Compound & Symmetry & Functional & Result \\
\hline
orthorhombic AsS3Sb & Pnn2 & r2SCAN+rVV10 & net magnetic moment μ 0.00 μB per atom \\
rhombohedral Br3CsGe & R3m & an optimally tuned hybrid with spin-orbit coupling & calculated band gap E_g 2.11 eV \\
rhombohedral KLaS2 (potassium lanthanum sulfide) & R-3m & DFT-PBE & E_form -1.93 eV atom⁻¹ \\
monoclinic Cu2Pd3F10 (copper palladium fluoride) & P21/c & DFT (r2SCAN) & highest magnetic moment on any atom 1.36 Bohr magnetons; spontaneous magnetization 0.00 T \\
monoclinic RbNaY2O4 (rubidium sodium yttrium oxide) & P2/m & DFT (r2SCAN) & theoretical density 4.58 g/cm³; ΔE vs. competing phases 62 meV per atom; atomization energy per atom 5.62 eV atom⁻¹ \\
tetragonal BiIO2Pb & P4/nmm & hybrid DFT (HSE06) & calculated smallest valence-to-conduction band separation at the same k-point 0.57 eV; theoretical density 7.64 g/cm³ \\
hexagonal Na2Ag2ZnTe3 (sodium silver zinc telluride) & P63mc & DFT (r2SCAN) & net magnetic moment μ 0.00 μB per atom \\
CdCr3O6 & R3 & DFT (r2SCAN) & E_form -2.08 eV atom⁻¹ \\
YPtAl & P213 & DFT (r2SCAN) & theoretical density 7.77 g/cm³; ΔE vs. competing phases 178 meV per atom; atomization energy per atom 5.53 eV atom⁻¹; DOS at the Fermi level 0.55 per eV per atom \\
rhombohedral AlN9 & R32 & DD-RSH-CAM & calculated excess of the smallest direct bandgap over the fundamental bandgap at the DD-RSH-CAM level 0.33 eV \\
rhombohedral AcBe2F7 (actinium beryllium fluoride) & R-3 & hybrid DFT (HSE06) & calculated smallest valence-to-conduction band separation at the same k-point 9.87 eV \\
orthorhombic Cr3Rb2S2Te2 & Fmm2 & r2SCAN+rVV10 & calculated band gap E_g 0.86 eV \\